Relaxed structures from a DFT study of these cases, among others:
- the reaction 1/2 Br2(g) → Br(surface) on initially bare ZrN(100), after adsorbing 1.2 Br per nm²
- the reaction Br(g) → Br(surface) on initially bare ZrN(100), after adsorbing 1.2 Br per nm²
- the reaction HBr(g) → Br(surface) + 1/2 H2(g) on initially bare ZrN(100), after adsorbing 1.2 Br per nm²
- the removal of one surface atom as ZrBr(g) on initially bare ZrN(100), after adsorbing 1.2 Br per nm²
- the removal of one surface atom as Zr(g) on bare ZrN(100)
- the reaction 1/2 Br2(g) → Br(surface) on initially bare ZrN(100), after adsorbing 2.4 Br per nm²
- the reaction Br(g) → Br(surface) on initially bare ZrN(100), after adsorbing 2.4 Br per nm²
- the reaction HBr(g) → Br(surface) + 1/2 H2(g) on initially bare ZrN(100), after adsorbing 2.4 Br per nm²

They can include metastable forms and reference structures, such as a clean host or a free molecule. Learned potentials proposed many of the starting structures, and made any amorphous part.

The starting surface (32 N and 32 Zr atoms), relaxed in r2SCAN+rVV10 with the first 32 atoms held:
64
Lattice="9.1544 0 0 0 9.1544 0 0 0 26" pbc="T T F"
N 0 0 2
Zr 2.289 0 2
N 4.577 0 2
Zr 6.866 0 2
Zr 0 2.289 2
N 2.289 2.289 2
Zr 4.577 2.289 2
N 6.866 2.289 2
N 0 4.577 2
Zr 2.289 4.577 2
N 4.577 4.577 2
Zr 6.866 4.577 2
Zr 0 6.866 2
N 2.289 6.866 2
Zr 4.577 6.866 2
N 6.866 6.866 2
Zr 0 0 4.289
N 2.289 0 4.289
Zr 4.577 0 4.289
N 6.866 0 4.289
N 0 2.289 4.289
Zr 2.289 2.289 4.289
N 4.577 2.289 4.289
Zr 6.866 2.289 4.289
Zr 0 4.577 4.289
N 2.289 4.577 4.289
Zr 4.577 4.577 4.289
N 6.866 4.577 4.289
N 0 6.866 4.289
Zr 2.289 6.866 4.289
N 4.577 6.866 4.289
Zr 6.866 6.866 4.289
N 0.001 -0.001 6.604
Zr 2.288 0 6.573
N 4.576 0.001 6.605
Zr 6.866 -0.001 6.576
Zr 0 2.288 6.576
N 2.289 2.288 6.603
Zr 4.578 2.288 6.574
N 6.866 2.289 6.605
N -0.001 4.578 6.603
Zr 2.288 4.577 6.576
N 4.577 4.576 6.603
Zr 6.865 4.577 6.574
Zr -0.001 6.866 6.575
N 2.288 6.866 6.603
Zr 4.577 6.866 6.577
N 6.866 6.865 6.604
Zr 0.001 0.001 8.77
Zr 2.288 2.291 8.769
Zr 6.867 2.288 8.771
Zr 0.002 4.576 8.77
Zr 4.575 4.578 8.769
Zr 2.29 6.864 8.77
Zr 6.865 6.865 8.771
Zr 4.577 9.153 8.77
N 2.289 0 8.912
N 6.866 0 8.916
N 4.578 2.288 8.914
N 9.153 2.288 8.918
N 2.288 4.577 8.917
N 6.866 4.577 8.913
N 0 6.866 8.914
N 4.578 6.867 8.919

The surface at one coverage (1 Br, 32 N and 32 Zr atoms), relaxed in r2SCAN+rVV10 with the first 32 atoms held:
65
Lattice="9.1544 0 0 0 9.1544 0 0 0 26" pbc="T T F"
N 0 0 2
Zr 2.289 0 2
N 4.577 0 2
Zr 6.866 0 2
Zr 0 2.289 2
N 2.289 2.289 2
Zr 4.577 2.289 2
N 6.866 2.289 2
N 0 4.577 2
Zr 2.289 4.577 2
N 4.577 4.577 2
Zr 6.866 4.577 2
Zr 0 6.866 2
N 2.289 6.866 2
Zr 4.577 6.866 2
N 6.866 6.866 2
Zr 0 0 4.289
N 2.289 0 4.289
Zr 4.577 0 4.289
N 6.866 0 4.289
N 0 2.289 4.289
Zr 2.289 2.289 4.289
N 4.577 2.289 4.289
Zr 6.866 2.289 4.289
Zr 0 4.577 4.289
N 2.289 4.577 4.289
Zr 4.577 4.577 4.289
N 6.866 4.577 4.289
N 0 6.866 4.289
Zr 2.289 6.866 4.289
N 4.577 6.866 4.289
Zr 6.866 6.866 4.289
Zr 2.289 0 6.575
N 4.58 0.003 6.614
Zr 6.866 0.019 6.563
N 9.152 0.002 6.614
N 2.289 2.289 6.619
Zr 4.596 2.289 6.563
N 6.866 2.289 6.643
Zr 9.136 2.289 6.563
Zr 2.289 4.577 6.575
N 4.58 4.575 6.614
Zr 6.866 4.559 6.563
N 9.152 4.575 6.614
Zr 0 6.866 6.575
N 2.288 6.866 6.605
Zr 4.577 6.866 6.575
N 6.866 6.866 6.619
Zr 0 0 8.777
Zr 4.577 0 8.777
Zr 2.288 2.289 8.771
Zr 0 4.578 8.777
Zr 4.577 4.578 8.777
Zr 2.289 6.866 8.774
Zr 6.866 6.866 8.771
N 2.288 0.004 8.913
N 0.009 2.289 8.851
N 4.567 2.289 8.85
N 2.289 4.573 8.913
N 6.866 4.587 8.85
N 4.581 6.866 8.913
N 9.15 6.866 8.913
N 6.866 9.145 8.851
Zr 6.866 2.288 8.956
Br 6.866 2.288 11.614

A gas (1 Br and 1 Zr atoms, net moment 3 μB), relaxed in r2SCAN+rVV10:
2
pbc="F F F"
Zr 0.05 0.031 -1.25
Br -0.05 -0.031 1.25

The surface at one coverage (2 Br, 32 N and 32 Zr atoms), relaxed in r2SCAN+rVV10 with the first 32 atoms held:
66
Lattice="9.1544 0 0 0 9.1544 0 0 0 26" pbc="T T F"
N 0 0 2
Zr 2.289 0 2
N 4.577 0 2
Zr 6.866 0 2
Zr 0 2.289 2
N 2.289 2.289 2
Zr 4.577 2.289 2
N 6.866 2.289 2
N 0 4.577 2
Zr 2.289 4.577 2
N 4.577 4.577 2
Zr 6.866 4.577 2
Zr 0 6.866 2
N 2.289 6.866 2
Zr 4.577 6.866 2
N 6.866 6.866 2
Zr 0 0 4.289
N 2.289 0 4.289
Zr 4.577 0 4.289
N 6.866 0 4.289
N 0 2.289 4.289
Zr 2.289 2.289 4.289
N 4.577 2.289 4.289
Zr 6.866 2.289 4.289
Zr 0 4.577 4.289
N 2.289 4.577 4.289
Zr 4.577 4.577 4.289
N 6.866 4.577 4.289
N 0 6.866 4.289
Zr 2.289 6.866 4.289
N 4.577 6.866 4.289
Zr 6.866 6.866 4.289
N 0 0 6.636
Zr 2.307 0 6.564
N 4.577 0 6.645
Zr 6.847 0 6.564
Zr 0 2.307 6.564
N 2.289 2.289 6.627
Zr 4.577 2.27 6.564
N 6.866 2.289 6.627
N 0 4.577 6.645
Zr 2.27 4.577 6.564
N 4.577 4.577 6.636
Zr 6.885 4.577 6.564
Zr 0 6.847 6.564
N 2.288 6.866 6.627
Zr 4.577 6.885 6.564
N 6.866 6.866 6.627
Zr 0 0 8.773
Zr 2.289 2.289 8.787
Zr 6.866 2.288 8.787
Zr 4.577 4.578 8.773
Zr 2.288 6.865 8.787
Zr 6.866 6.866 8.787
N 2.273 0 8.851
N 6.88 0 8.851
N 0 2.274 8.851
N 4.577 2.304 8.851
N 2.303 4.577 8.851
N 6.851 4.577 8.851
N 0 6.881 8.851
N 4.577 6.851 8.851
Zr 4.577 0 8.975
Zr -0.001 4.577 8.975
Br 4.577 0.001 11.593
Br -0.001 4.578 11.593

The surface at one coverage (4 Br, 32 N and 32 Zr atoms), relaxed in r2SCAN+rVV10 with the first 32 atoms held:
68
Lattice="9.1544 0 0 0 9.1544 0 0 0 26" pbc="T T F"
N 0 0 2
Zr 2.289 0 2
N 4.577 0 2
Zr 6.866 0 2
Zr 0 2.289 2
N 2.289 2.289 2
Zr 4.577 2.289 2
N 6.866 2.289 2
N 0 4.577 2
Zr 2.289 4.577 2
N 4.577 4.577 2
Zr 6.866 4.577 2
Zr 0 6.866 2
N 2.289 6.866 2
Zr 4.577 6.866 2
N 6.866 6.866 2
Zr 0 0 4.289
N 2.289 0 4.289
Zr 4.577 0 4.289
N 6.866 0 4.289
N 0 2.289 4.289
Zr 2.289 2.289 4.289
N 4.577 2.289 4.289
Zr 6.866 2.289 4.289
Zr 0 4.577 4.289
N 2.289 4.577 4.289
Zr 4.577 4.577 4.289
N 6.866 4.577 4.289
N 0 6.866 4.289
Zr 2.289 6.866 4.289
N 4.577 6.866 4.289
Zr 6.866 6.866 4.289
Zr 2.288 0 6.559
Zr 6.866 0 6.559
Zr 0 2.289 6.559
N 2.289 2.289 6.649
Zr 4.577 2.289 6.559
N 6.866 2.289 6.649
Zr 2.288 4.577 6.559
Zr 6.866 4.577 6.559
Zr 0 6.866 6.559
N 2.289 6.866 6.649
Zr 4.577 6.866 6.559
N 6.866 6.866 6.649
N 0 0 6.659
N 4.577 0 6.659
N 0 4.577 6.659
N 4.577 4.577 6.659
N 2.288 0 8.802
N 6.865 0 8.803
N 0 2.289 8.803
Zr 2.289 2.288 8.8
N 4.577 2.289 8.802
Zr 6.865 2.289 8.8
N 2.288 4.577 8.803
N 6.866 4.577 8.803
N 0 6.866 8.803
Zr 2.288 6.866 8.8
N 4.577 6.866 8.803
Zr 6.866 6.865 8.8
Zr 0 0 9.014
Zr 4.578 -0.001 9.014
Zr 0.001 4.577 9.014
Zr 4.577 4.578 9.014
Br -0.001 0 11.565
Br 4.576 0 11.565
Br 4.576 4.577 11.565
Br 9.153 4.577 11.565

The surface at one coverage (6 Br, 32 N and 32 Zr atoms), relaxed in r2SCAN+rVV10 with the first 32 atoms held:
70
Lattice="9.1544 0 0 0 9.1544 0 0 0 26" pbc="T T F"
N 0 0 2
Zr 2.289 0 2
N 4.577 0 2
Zr 6.866 0 2
Zr 0 2.289 2
N 2.289 2.289 2
Zr 4.577 2.289 2
N 6.866 2.289 2
N 0 4.577 2
Zr 2.289 4.577 2
N 4.577 4.577 2
Zr 6.866 4.577 2
Zr 0 6.866 2
N 2.289 6.866 2
Zr 4.577 6.866 2
N 6.866 6.866 2
Zr 0 0 4.289
N 2.289 0 4.289
Zr 4.577 0 4.289
N 6.866 0 4.289
N 0 2.289 4.289
Zr 2.289 2.289 4.289
N 4.577 2.289 4.289
Zr 6.866 2.289 4.289
Zr 0 4.577 4.289
N 2.289 4.577 4.289
Zr 4.577 4.577 4.289
N 6.866 4.577 4.289
N 0 6.866 4.289
Zr 2.289 6.866 4.289
N 4.577 6.866 4.289
Zr 6.866 6.866 4.289
Zr 6.889 0.023 6.577
Zr 4.581 2.3 6.564
Zr 9.132 2.266 6.577
Zr 2.28 4.568 6.556
N 4.567 4.588 6.649
Zr 6.855 4.574 6.564
Zr 0.011 6.869 6.564
N 2.299 6.855 6.649
Zr 4.586 6.875 6.556
Zr 2.285 9.144 6.564
N 4.59 0.009 6.693
N 2.276 2.279 6.693
N 6.854 2.3 6.716
N 9.145 4.565 6.693
N 6.875 6.878 6.693
N 0.011 9.143 6.716
N 6.911 0.045 8.721
N 9.109 2.244 8.721
N 4.526 2.341 8.727
N 6.814 4.628 8.727
N 0.052 6.815 8.727
N 2.34 9.102 8.727
N 2.249 4.538 8.809
N 4.617 6.905 8.809
Zr 4.595 0.02 8.956
Zr 2.271 2.269 8.956
Zr 4.574 4.581 8.98
Zr 9.135 4.559 8.956
Zr 2.292 6.862 8.98
Zr 6.886 6.884 8.956
Zr 6.858 2.296 9.124
Zr 0.007 9.147 9.123
Br 5.416 0.978 11.321
Br 1.451 1.31 11.32
Br 8.176 3.739 11.321
Br 7.845 7.703 11.32
Br 4.686 4.468 11.505
Br 2.179 6.975 11.505

The surface at one coverage (8 Br, 32 N and 32 Zr atoms), relaxed in r2SCAN+rVV10 with the first 32 atoms held:
72
Lattice="9.1544 0 0 0 9.1544 0 0 0 26" pbc="T T F"
N 0 0 2
Zr 2.289 0 2
N 4.577 0 2
Zr 6.866 0 2
Zr 0 2.289 2
N 2.289 2.289 2
Zr 4.577 2.289 2
N 6.866 2.289 2
N 0 4.577 2
Zr 2.289 4.577 2
N 4.577 4.577 2
Zr 6.866 4.577 2
Zr 0 6.866 2
N 2.289 6.866 2
Zr 4.577 6.866 2
N 6.866 6.866 2
Zr 0 0 4.289
N 2.289 0 4.289
Zr 4.577 0 4.289
N 6.866 0 4.289
N 0 2.289 4.289
Zr 2.289 2.289 4.289
N 4.577 2.289 4.289
Zr 6.866 2.289 4.289
Zr 0 4.577 4.289
N 2.289 4.577 4.289
Zr 4.577 4.577 4.289
N 6.866 4.577 4.289
N 0 6.866 4.289
Zr 2.289 6.866 4.289
N 4.577 6.866 4.289
Zr 6.866 6.866 4.289
N 4.577 0 6.643
Zr 6.878 0.012 6.582
N 2.289 2.289 6.643
Zr 4.589 2.3 6.582
Zr 9.143 2.277 6.582
N 0 4.577 6.643
Zr 2.3 4.589 6.582
Zr 6.854 4.565 6.582
Zr 0.012 6.878 6.582
Zr 4.565 6.854 6.582
N 6.866 6.866 6.643
Zr 2.277 9.142 6.582
N 0 0 6.688
N 6.866 2.289 6.688
N 4.577 4.577 6.688
N 2.289 6.866 6.688
N 2.3 0.012 8.743
N 0.012 2.3 8.743
N 4.566 2.277 8.743
N 2.277 4.566 8.743
N 6.877 4.589 8.743
N 4.589 6.877 8.743
N 9.143 6.854 8.743
N 6.854 9.143 8.743
Zr 4.577 0 8.993
Zr 2.288 2.289 8.993
Zr -0.001 4.578 8.993
Zr 6.865 6.866 8.993
Zr 0.001 0 9.205
Zr 6.866 2.288 9.205
Zr 4.578 4.577 9.205
Zr 2.289 6.865 9.205
Br 8.011 1.144 11.364
Br 5.722 3.433 11.364
Br 3.434 5.722 11.364
Br 1.145 8.01 11.364
Br 4.577 0 11.487
Br 2.289 2.288 11.487
Br 0 4.577 11.487
Br 6.866 6.866 11.487

The surface at one coverage (12 Br, 32 N and 32 Zr atoms), relaxed in r2SCAN+rVV10 with the first 32 atoms held:
76
Lattice="9.1544 0 0 0 9.1544 0 0 0 26" pbc="T T F"
N 0 0 2
Zr 2.289 0 2
N 4.577 0 2
Zr 6.866 0 2
Zr 0 2.289 2
N 2.289 2.289 2
Zr 4.577 2.289 2
N 6.866 2.289 2
N 0 4.577 2
Zr 2.289 4.577 2
N 4.577 4.577 2
Zr 6.866 4.577 2
Zr 0 6.866 2
N 2.289 6.866 2
Zr 4.577 6.866 2
N 6.866 6.866 2
Zr 0 0 4.289
N 2.289 0 4.289
Zr 4.577 0 4.289
N 6.866 0 4.289
N 0 2.289 4.289
Zr 2.289 2.289 4.289
N 4.577 2.289 4.289
Zr 6.866 2.289 4.289
Zr 0 4.577 4.289
N 2.289 4.577 4.289
Zr 4.577 4.577 4.289
N 6.866 4.577 4.289
N 0 6.866 4.289
Zr 2.289 6.866 4.289
N 4.577 6.866 4.289
Zr 6.866 6.866 4.289
Zr 0.021 2.283 6.534
N 2.285 2.287 6.496
N 6.868 2.292 6.496
Zr 6.872 4.556 6.534
N 2.291 6.869 6.496
Zr 4.599 6.86 6.534
N 6.863 6.864 6.496
Zr 2.295 9.133 6.534
N 0.003 4.575 6.633
N 4.579 4.574 6.633
N 0.002 9.151 6.633
N 4.58 9.153 6.633
Zr 6.862 0.021 6.687
Zr 4.556 2.292 6.687
Zr 2.285 4.599 6.687
Zr 9.133 6.869 6.687
N 6.867 0.111 8.765
N 4.466 2.287 8.765
N 2.29 4.688 8.765
N 9.043 6.864 8.765
Br 0.389 2.217 9.368
Br 6.938 4.188 9.368
Br 4.967 6.794 9.368
Br 2.361 8.765 9.368
Zr 5.011 0.492 9.48
Zr 4.085 4.144 9.48
Zr 0.433 5.07 9.48
Zr 8.662 8.721 9.48
N 5.285 0.766 11.481
N 3.812 3.87 11.481
N 0.707 5.343 11.481
N 8.389 8.447 11.481
Zr 6.838 0.029 12.607
Zr 4.548 2.317 12.607
Zr 2.261 4.607 12.607
Zr 9.125 6.894 12.607
Br 1.858 1.9 12.915
Br 7.255 2.72 12.914
Br 6.435 6.477 12.915
Br 2.678 7.297 12.914
Br 5.011 0.485 14.648
Br 4.092 4.143 14.648
Br 0.434 5.062 14.648
Br 8.669 8.72 14.648
